## NH2-terminated α-cristobalite SiO2(101) at 4.9 NH2 nm⁻², etch step (*O)SiF3 + HF(g) + H2O(g) → *OH + H2O(g) + SiF4(g) (HF breaking the last Si-O back bond, with H2O as the proton's relay; once the site has reacted with 2 HF), cell area 1.63 nm²
r2SCAN+rVV10 results
remark: the surface is metastable, as it has a lower form
shift in the out-of-plane dipole per cell relative to the pre-step surface (positive toward vacuum, after reaction and loss of any volatile product): 0.13 e Å

## I-terminated Si(100)-(2×1) (one I per dimer atom), etch step (*Si)2(*SiI)SiI + HF(g) → (*Si)2SiIF + *SiHI (HF breaking the Si-Si dimer bond), cell area 1.18 nm²
r2SCAN+rVV10 results
remark: includes the strain of a crowded layer
change in outward dipole moment per cell from the initial surface to the transition state: -0.03 e Å
Hirshfeld partial charge on the reacting fluorine in the transition state: -0.14 e
Hirshfeld partial charge on the reacting hydrogen in the transition state: 0.02 e
outward dipole moment of the cell with the products adsorbed, relative to the unreacted surface: -0.01 e Å